DFT results

| Crystal | Symmetry | Case | Functional | Remark | r2SCAN energy of NH3 fragments coadsorbed on neighboring sites [eV] |
|---|---|---|---|---|---|
| LaCu5Si3 | Cmcm, orthorhombic | (113) slab | r2SCAN meta-GGA | on (113), N next to Cu and La, H to Cu and Si | -0.71 |
| Zr4CoBi2 | I4/mcm, tetragonal | (110) slab | r2SCAN meta-GGA | on (110), N next to Zr, H to Co and Zr | -2.06 |
| Sc2SbS | Pnma | (013) surface | r2SCAN meta-GGA | on (013), next to Sc | -1.48 |
| CaNiAl4 | Cmcm | (010) surface | r2SCAN meta-GGA | on (010), next to Al and Ca | -1.30 |
| L11 NiCu | - | (01-12) slab | r2SCAN meta-GGA | on (01−12), N next to Ni, H to Cu and Ni | -1.04 |
| FeSiB | Cmcm | (131) surface | r2SCAN meta-GGA | on (131), N next to Si, H to Fe and Si | -0.99 |
| ZrMoMn | Cmcm | (110) surface | r2SCAN meta-GGA | on (110), N next to Zr, H to Mn and Zr | -2.68 |
| Li2CaAg | Pnna, orthorhombic | (101) slab | r2SCAN meta-GGA | on (101), next to Ca and Li | -1.62 |
| BaCe2O4 | Pnma, orthorhombic | (001) slab | r2SCAN meta-GGA | on (001), N next to Ba, H to O | -0.38 |
| Hf4NbN4 | I4/m, tetragonal | (310) slab | r2SCAN meta-GGA | on (310), next to Hf and Nb | -1.64 |
| ZrNi5B2 | Immm | (103) surface | r2SCAN meta-GGA | on (103), next to Ni and Zr | -1.71 |
| ScCoC2 | P4/nmm | (111) surface | r2SCAN meta-GGA | on (111), nearest to Co | -1.33 |
| Sr3MgSn3 | Pmmn, orthorhombic | (001) slab | r2SCAN meta-GGA | on the second side of (001), N next to Sr, H to Sn | -0.24 |
| CoNiB | Fmmm, orthorhombic | (113) slab | r2SCAN meta-GGA | on (113), next to Co and Ni | -1.23 |
| ScNi3Ga2 | P63/mmc | (10-14) surface | r2SCAN meta-GGA | on (10−14), next to Ni and Sc | -1.91 |
| Gd3HgC | Pm-3m, cubic | (100) slab | r2SCAN meta-GGA | on the Gd2C side of (100), N next to Gd, H to C | -1.78 |
| LaAu4Ge2 | Cmmm | (131) surface | r2SCAN meta-GGA | on (131), N next to La, H to Ge | -0.10 |
| Sc3AsS2 | Immm, orthorhombic | (103) slab | r2SCAN meta-GGA | on (103), next to Sc | -0.01 |
| MnGa4 | Im-3m, cubic | (110) slab | r2SCAN meta-GGA | on (110), N next to Ga, H to Mn | -0.61 |
| Ba2CuZn | Amm2, orthorhombic | (001) slab | r2SCAN meta-GGA | on the second side of (001), N next to Ba, H to Cu | -1.50 |
| CoCu3Ga6 | P3m1, trigonal | (10-12) slab | r2SCAN meta-GGA | on the first side of (10−12), N next to Co and Ga, H to Co | -0.78 |
| Ni2TiAl | Fm-3m | (110) surface | r2SCAN meta-GGA | on (110), next to Ni and Ti | -1.84 |
| CaAg6Ga2 | P4/mmm, tetragonal | (112) slab | r2SCAN meta-GGA | on (112), next to Ca and Ga | -0.92 |
| Hf2ZrAs | Cmcm, orthorhombic | (130) slab | r2SCAN meta-GGA | on (130), next to Hf and Zr | -2.74 |